rev-vdW-DF2 gives SiH2I2 adsorbed on Si-terminated CoSi2(111) precovered with 4.0 (Cp) per nm² (A = 1.49 nm²) (remark: this method missed its lab check on clean surfaces) an adsorption energy (negative if bound) of -0.55 eV.
rev-vdW-DF2 predicts that SiMe3(OEt) adsorbed on bare β-Mo2N(001) (intact molecule, surface coverage 0.69 nm^-2) (remark: the same calculation in r2SCAN+rVV10 missed its lab check; the surface is metastable, as it has a lower form) has an adsorption energy (negative if bound) of -1.13 eV.
r²SCAN+rVV10 predicts that SiCl2 on low-cristobalite SiO2(101) with OSiMe3 and OH densities of 2.4 and 2.4 per nm², respectively (intact molecule, surface coverage 0.61 nm^-2) (remark: not checked against measurements; distant slab atoms move, so it may depend on the cell's size; one of several forms of this termination; at best metastable, as a reacted form is lower in r2SCAN+rVV10) has an adsorption energy (negative if bound) of -0.76 eV.
ωB97M-V//r²SCAN+rVV10 gives atomic H adsorbed on hydroxylated α-Al2O3(0001), with 5.1 terminal OH and 5.1 bridging OH per nm² (0.73 adsorbates per nm²) (remark: not checked against measurements) an adsorption energy (negative if bound) of 0.05 eV and an adsorption energy (against half a free H2 molecule) of 2.41 eV.
RPBE//rev-vdW-DF2 predicts that SiO* on Rh(111) (remark: the same calculation in rev-vdW-DF2 missed its lab check) has an adsorption energy (negative if bound) of -2.49 eV and a formation energy (against H2O(g), SiH4(g) and H2(g)) of -1.13 eV.
rev-vdW-DF2 predicts that SiH3Cl/IrSi(011), Si-terminated, axes b < a < c (remark: this method missed its lab check; some starts fell apart, so it may be short-lived) has an adsorption energy (negative if bound) of -0.39 eV and a formation energy (against SiH4(g), HCl(g) and H2(g)) of -1.15 eV.
optB88-vdW//rev-vdW-DF2 gives Co(iPr-amd)2 adsorbed on Al/Co-terminated CoAl(110) (iPr-amd: N,N'-diisopropylacetamidinate) (remark: the same calculation in rev-vdW-DF2 missed its lab check; the program warned about an electronic state) an adsorption energy (negative if bound) of -2.95 eV and a formation energy (against Co(s), CH4(g), NH3(g) and H2(g)) of 11.93 eV.
RPBE gives O2 adsorbed on bare Ni(111) (coverage 1.20 per nm², intact) (remark: the same calculation in r2SCAN+rVV10 missed its lab check; at best metastable, as a reacted form is lower in r2SCAN+rVV10) an adsorption energy (negative if bound) of -1.01 eV.
rev-vdW-DF2 predicts that RuCp2 adsorbed on Ru(0001), with a quarter layer of O in hcp hollows (2×2) (intact molecule, surface coverage 0.99 nm^-2) (remark: not checked against measurements) has an adsorption energy (negative if bound) of -0.86 eV.
HSE06-D3//r²SCAN+rVV10 gives MoCl5 adsorbed on bare α-MoO3(010) (coverage 0.77 per nm², intact) (remark: not checked against measurements; the gap nearly closes, so it's sensitive to the cell and method) an adsorption energy (negative if bound) of -0.75 eV.
RPBE//rev-vdW-DF2 gives Ir(acac)(CO)2 adsorbed on Ir(111) precovered with 6.2 CH3 per nm² (1.61 nm² cell, acac: acetylacetonate) (remark: the same calculation in rev-vdW-DF2 missed its lab check on clean surfaces) an adsorption energy (negative if bound) of 1.13 eV and a change in adsorption energy from the clean surface (positive if weaker) of 2.10 eV.
RPA@PBEsol//r²SCAN+rVV10 gives H2O adsorbed on single-layer WSe2 without a substrate (intact molecule, surface coverage 0.66 nm^-2) (remark: not checked against measurements) an adsorption energy (negative if bound) of -0.07 eV.